compound, space group, case, method, remark, result
molybdenum phosphide, P6̄m2, "palladium diffusing by the vacancy mechanism, on P's site, paired with a vacancy of P", DFT (r2SCAN), not checked against measurements, solute–vacancy binding energy (positive = attractive) 0.06 eV
a shorted capacitor of polar (Pca21) Hf0.5Zr0.5O2 (001) between Si-ended CoSi2(001) electrodes, -, "8 cation planes thick, ordered alloy, fluorite-type CoSi2 strained to fit the film, abrupt single-domain model, polarization counted from cubic fluorite, with 1/2 O removed and 1/2 F added for each outermost cation at its top interface, polarized toward the top interface", TASK on r2SCAN+rVV10 geometries, not checked against measurements; the electrode is strained by up to 5.1%, top-interface n-type SBH change from its stoichiometric value 0.40 eV
gallium antimonide, F4̄3m, "Sb PKA, bonded to 4 Ga, 144-atom cell at 0 K, kicked about 3° off [111], 68° from pointing at a bonded neighbour, on a line that passes 2.3 Å from the Ga atom 4.5 Å ahead, one trajectory after a recoil of 11.9 eV", r2SCAN molecular dynamics, -, recoil atom kinetic energy after 7.8 fs 11.49 eV; recoil atom kinetic energy after 10.44 fs 11.24 eV; recoil atom kinetic energy after 15.8 fs 10.67 eV; recoil atom kinetic energy after 24.12 fs 9.87 eV; recoil atom kinetic energy after 35.7 fs 8.95 eV; recoil atom kinetic energy after 51.2 fs 7.16 eV
ligand-exchange pathway from GaHF₂ + SiH₄ to GaH₂F + SiH₃F in the gas phase, -, -, ωB97M-V//ωB97X-D3(BJ), -, Eckart tunnelling correction κ for the highest-energy TS at 100 °C 1.1; Eckart tunnelling correction κ for the highest-energy TS at 200 °C 1; Eckart tunnelling correction κ for the highest-energy TS at 300 °C 1; Eckart tunnelling correction κ for the highest-energy TS at 400 °C 1